* (11$\bar{2}$0) WC-type TaC surface, film thickness 9.1 Å: DFT-PBEsol E$_{vac}$ − E$_F$ 4.17 eV; vs lab value: TaC (Fm-3m): work function 3.93 eV (298 K)
* W$_2$NbS$_6$, neutral S on the W site (site 1 of 2) in a sheet, 27-atom simulation cell: DFT-r2SCAN E$_{vac}$ − E$_F$ 5.90 eV
* ReMoS$_4$ (space group C2/m), sheet, 2 layers thick: r²SCAN+rVV10 E$_{vac}$ − E$_F$ 4.54 eV
* (001) tetragonal MoSi$_2$ surface, film thickness 7.9 Å: WC E$_{vac}$ − E$_F$ 4.48 eV; vs lab value: MoSi2 (I4/mmm): work function 4.73 eV